First-principles data

## ScF3(100) at its fivefold site, reaction Sc* + F* + CH3OH(g) → Sc(OCH3)* + HF(g) at a top Sc atom (originally bonded to 5 F), 1.62 nm² cell
r2SCAN+rVV10 results
remark: not checked against measurements
energy of reaction for ligand uptake: 0.32 eV

## parallel bilayer GaSe at the midpoint of the sliding path from AbbA BccB to AbbA CaaC, site letters run upward, cations lowercase and anions uppercase, external field D/ε0 measured along the upward surface normal, nuclei fixed
DFT (LDA) results
remark: not checked against measurements
energy relative to AbbA BccB stacking at 2 V/nm: 14.17 meV per unit cell

## amorphous indium-gallium oxide (2:1 In:Ga), O atom (bonded to 3 In and 1 Ga at 1.90 to 2.43 Å), pristine, quenched model 1
LAK on r2SCAN geometries results
remark: such values missed their lab check; a learned potential made the glass
¹⁷O NMR quadrupolar coupling parameter C_Q: -2.97 MHz

## InGaZnO4 in a low-density amorphous state at 5.53 g/cm³, O atom (bonded to 1 In, 1 Ga and 1 Zn; to 2 In, 1 Ga and 1 Zn without the defect; 3.84 Å from the defect) at interstitial H (charge +1; as a hydroxyl; nearest metals Ga at 2.4 Å, In at 2.7 Å, Ga at 2.8 Å, Zn at 2.9 Å and Ga at 2.9 Å)
DFT (r2SCAN) results
remark: not checked against measurements; a learned potential made the glass; without the cell's charged background, about 0.2 eV higher per unit of positive charge; with the core hole its sign may differ
O 1s binding energy shift in the initial-state approximation, relative to the O mean in the pristine film: 0.19 eV
initial-state O 1s core-level binding energy shift relative to the same atom in the defect-free structure: -0.14 eV

## Al(Me-AMD)Cl2 adsorbed on Al/Ni-terminated NiAl(110), Me-amd: N,N'-dimethylacetamidinate
rev-vdW-DF2 results
remark: this method missed its lab check on binding energies
harmonic Gibbs free energy of adsorption at 10 Pa and 200 °C: 0.01 eV
harmonic Gibbs free energy of adsorption at 10 Pa and 300 °C: 0.32 eV
harmonic Gibbs free energy of adsorption at 10 Pa and 400 °C: 0.63 eV

## monoclinic ZrO2, ruthenium-on-zirconium substitution, total spin moment of 2 μB in the +2 charge state and 3 μB in the +1 charge state
DFT (r2SCAN) results
remark: the spin is unsure
ΔQ (+2/+1): 3.68 amu^½ Å
maximum atomic displacement between charge states +2 and +1: 0.42 Å

## the reaction Mo(CH2CHCH2)* + O* → Mo(CH2CCH2)* + OH* on Mo(321)
harmonic transition-state theory on rev-vdW-DF2 results
remark: this method missed its lab check on barriers
log10 k_fwd (s⁻¹ per site, unit coverages) at 200 °C: -2.0
log10 k_fwd (s⁻¹ per site, unit coverages) at 300 °C: 0.6
log10 k_fwd (s⁻¹ per site, unit coverages) at 400 °C: 2.5
log10 of the reverse rate coefficient in s⁻¹ per surface site at 300 °C, for unit coverages of the reacting species: 5.3

## reaction Al(CH3)3* → Al(CH3)2* + CH3* on Al-terminated θ-CuAl2(001) precovered with 1.6 hfac per nm², 1.83 nm² cell, hfac: hexafluoroacetylacetonate
harmonic transition-state theory on r2SCAN+rVV10//rev-vdW-DF2 results
remark: the same calculation in rev-vdW-DF2 missed its lab check on clean surfaces' barriers; the surface itself rearranges; the barrier may be far too high, as the path may not begin at the reactant's lowest pose; the layer rearranges into a higher form than its reference, and a lower one may exist; may be too fast, as any rise to the separated fragments isn't counted
log10 kf(200 °C) in s⁻¹: 8.8
log10 kf(300 °C) in s⁻¹: 9.2
log10 kf(400 °C) in s⁻¹: 9.5

## hydroxylated monoclinic HfO2(001), with 7.6 bridging OH per nm², after adsorbing 7.6 HF per nm², removal of one surface atom as H2O(g), 1.05 nm² cell
r2SCAN+rVV10 results
remark: not checked against measurements; a rebuilt layer, which a real surface needn't reach; an upper bound
ΔE_rem (minimum over sites found, any ligands supplied by the surface): 1.07 eV

## elementary step AlH3I* → AlH3* + I* on the Al-terminated (110) surface of γ-TiAl
harmonic transition-state theory on RPBE//rev-vdW-DF2 results
log10 of the reverse rate coefficient in s⁻¹ per surface site at 300 °C, for unit coverages of the reacting species: 11.4

## cubic AlAs, interstitial zinc atom, N_defect = 1e20 cm^-3, charge state +2, free-carrier scattering omitted
r2SCAN + T-matrix and Boltzmann transport results
remark: this method missed its lab check on dopants that give free carriers; the defect's scattering is probably a little low
lattice contribution to the thermal conductivity at 200 K: 52.5 W/(m K)
lattice contribution to the thermal conductivity at 400 K: 30.4 W/(m K)
lattice contribution to the thermal conductivity at 600 K: 22.1 W/(m K)

## peroxide O-O bond arising from self-trapping of holes (net charge +2) in amorphous In-Ga-Zn-O with [In]:[Ga]:[Zn] = 4:1:1, on atoms within a few Å of an O site at the top of the valence band, originally bonded to Zn at 2.01 Å, Zn at 2.02 Å, In at 2.13 Å, In at 2.27 Å, Fermi level at the conduction band minimum, against the perfect film
DFT (r2SCAN) results
remark: a learned potential made the glass; not checked against measurements, and a related check on crystals missed; one site in one model
E^f (q = +2): 1.99 eV

## clean Si(001)-2×1, strained by +3.0% in its plane, with its top layer of P, reaction 2 P (top layer) → P2(g) + a dimer vacancy (desorption of a group V dimer) at the two atoms of one dimer (bare P and bare P), 2.51 nm² cell
r2SCAN+rVV10 results
remark: not checked against measurements; for the first to leave a perfect terrace
reaction energy to the separated products: 5.12 eV

## Sn(OH)⁻ + O dissociation channel of electron attachment to an isolated SnO(OH) molecule
CCSD(T)//ωB97X-D3(BJ) results
remark: not checked against measurements
thermodynamic energy threshold E_thr at 0 K: 2.63 eV

## C_i at the asymmetric 86° GB (8 -9 1 5)/(4 -3 -1 -15), hcp Ru, site no. 62 of 84 in order of increasing energy from a machine-learning potential, 0.97 solutes per nm²
r2SCAN + Landauer transport results
remark: this method missed its lab check on pure metals' clean boundaries
change in specific resistance relative to the clean grain boundary: 0.028 fΩ m²
areal resistance: 0.842 fΩ m²
mean reflection coefficient for electrons arriving from the (8 -9 1 5) grain: 55.1 %
mean reflection coefficient for electrons arriving from the (4 -3 -1 -15) grain: 60.9 %
area-normalised Landauer conductance, G/A: 0.6887 ×10¹⁵ S/m²

## B substituting for Si at the tetragonal WSi2(110)/Ti-terminated TiN(111) coincidence interface, 1 solute per 0.71 nm², 4:9 surface unit cell match, twist angle 0.2°, TiN strain 1.2% and 0.4%
DFT-PBEsol results
remark: not checked against measurements; an idealized interface, with no sites tried inside the TiN
energy of the solute at its most stable segregation site minus that on a substitutional site in bulk WSi2: -0.70 eV

## RuCp2 adsorbed on bare GaN(10-10), coverage 1.01 per nm², intact
r2SCAN+rVV10 results
remark: partly dissociated, with a bond stretched by over 18%
shortest adsorbate–surface Ru–Ga distance: 2.53 Å
shortest adsorbate–surface C–N distance: 1.48 Å
largest change in Ru–C bond distance upon adsorption: 0.585 Å
largest C-C bond length change upon adsorption: 0.094 Å
largest change in C–H bond distance upon adsorption: 0.054 Å

## MgO (Fm-3m), germanium-on-magnesium substitution, charge state q = 0
hybrid DFT (HSE06) results
Ge-O bond length (6 nearest O atoms): 2.21 Å
radial force constant kr between Ge and each of its 6 nearest O neighbours: 0.8 eV/Å²

## amorphous SiO2 after drying, with exposed, strained Si and a free OH coverage of 1.4 per nm², GeCl4 adsorbed, in-plane cell area 1.45 nm², pressure of the gas 10 Pa
transition-state theory on ωB97M-V//r2SCAN+rVV10 results
remark: not checked against measurements; one patch of a glass that a learned potential made; the slab has a lower form
log10 θ_mol,eq (fractional, non-reactive) at 250 °C: -6.8

## Sn-doped CaTiO3 perovskite (5 Sn replacing Ti per 8 f.u.), one special quasirandom structure, stress-free, space group P1, pseudo-cubic axes ordered a ≤ b ≤ c
DFT-PBEsol results
remark: the same calculation in r2SCAN+rVV10 missed its lab check
a-axis soft-mode frequency: 119 cm-1
soft TO mode frequency for E ∥ b: 203 cm-1
soft-mode wavenumber along c: 270 cm-1
soft-mode fraction of the ionic dielectric constant along a: 0.14
Δε_soft/ε_ion along b: 0.10
soft-mode fraction of the ionic dielectric constant along c: 0.16

## amorphous indium-gallium oxide (3:1 In:Ga), O atom (bonded to 4 In; 3.06 Å from the defect) at interstitial H (charge -1; as H on metal; nearest metals In at 1.9 Å, In at 2.0 Å, Ga at 3.0 Å, In at 3.1 Å and In at 3.4 Å)
HSE06 on r2SCAN geometries results
remark: such values missed their lab check; a learned potential made the glass; usually not the lowest form at this charge; includes a lasting rearrangement of the glass
¹⁷O NMR quadrupolar coupling parameter C_Q: -2.49 MHz

## splitting of CH3CH* into CH3* + CH* on the mixed nitrogen/titanium-terminated TiN(100) surface
optB88-vdW//rev-vdW-DF2 results
remark: the same calculation in rev-vdW-DF2 missed its lab check
activation energy from the adsorbed reactant: 1.31 eV

## the gas-phase reaction Al(CH3)Br2 → AlBr2 + CH3
optB88-vdW//PBE0-D3(BJ) results
remark: not checked against measurements
reaction enthalpy ΔrH at T = 298 K: 319.2 kJ/mol

## amorphous 4:2:3 indium-gallium-zinc oxide, Zn atom (bonded to 4 O at 1.90 to 2.09 Å), pristine, quenched model 3
LAK on r2SCAN geometries results
remark: such values missed their lab check; a learned potential made the glass
⁶⁷Zn quadrupolar coupling constant C_Q: 20.3 MHz